Computed values

- monoclinic ZnCo<sub>3</sub>MnFe<sub>6</sub>GeO<sub>16</sub> (Cm, monoclinic): r2SCAN+U ΔE<sub>f</sub> -1.65 eV per atom
- orthorhombic CoAl(B<sub>3</sub>O<sub>7</sub>)(OH) (Pna2<sub>1</sub>, orthorhombic): HSE06 calculated band gap 3.70 eV
- SiTe3 (R3): r2SCAN+rVV10 volume per atom 34.0 Å³ per atom
- monoclinic Ba<sub>2</sub>Co<sub>5</sub>P<sub>4</sub> (C2/m, monoclinic): r²SCAN magnetic moment 0.00 Bohr magnetons per atom
- monoclinic Al<sub>5</sub>Sb<sub>4</sub>P (C2, monoclinic): r2SCAN+rVV10 calculated band gap 1.29 eV
- trigonal MgNi<sub>2</sub>Bi (P3, trigonal): r2SCAN+rVV10 volume per atom 17.2 Å³ per atom
- LiFe2Mo3N6 (Cmcm): PBEsol incompressibility 245 GPa
- AuScTe3 (P2/m): r2SCAN+rVV10 ΔE<sub>f</sub> -0.62 eV per atom